DFT results

1. HfZrO4 (Pc), V_Hf-W_Hf pair, polar orthorhombic phase, Hf and Zr in alternate (001) planes, charge -1, spin 1/2, about C1 symmetry, nucleus: W with 7 O at 1.74 to 2.30 Å, part of the defect, 3.67 Å from the atom with the most spin: DD-PBE0 on HSE06 geometries (remark: this charge is never the stable one) Voronoi atomic spin population ρ -0.001 electrons
2. sapphire (Al2O3), Y_Al-C_Al pair, charge 0, spin 1/2, about C1 symmetry, nucleus: Y with 7 O at 1.98 to 2.98 Å, part of the defect, 3.19 Å from the atom with the most spin: HSE06 hybrid DFT Voronoi atomic spin population ρ 0.006 electrons, site-projected net spin of s character (PAW sphere) 0.002 electrons, local p-channel spin population (PAW-sphere projection) 0.004 electrons, integrated d spin density inside the atomic PAW sphere 0.006 electrons, f-orbital spin population in the atom's PAW sphere 0.001 electrons
3. wurtzite AlN (P63mc), Y_Al-Ti_Al pair, charge -1, spin 1, about Cs symmetry, nucleus: Al with 4 N at 1.81 to 1.92 Å, 3.32 Å from the atom with the most spin, mean of 2 alike: DD-PBE0 on HSE06 geometries Voronoi atomic spin population ρ 0.009 electrons
4. m-HfO2, Y_Hf-S_O pair, charge 0, spin 1/2, on the O site with 3 Hf at a mean 2.08 Å, about C1 symmetry, nucleus: Y with 6 O at 2.16 to 2.32 Å and 1 S at 2.90 Å, part of the defect, 2.9 Å from the atom with the most spin: PBEsol on HSE06 geometries (remark: this charge is never the stable one) Voronoi atomic spin population ρ 0.021 electrons